r²SCAN+rVV10 gives C26H22Cu3N8O10 (P-1) an effective mass of holes in a direction inclined at 22° to [111] of 1.3 m_0 and a mh* (2° from c) of 4.8 m_0.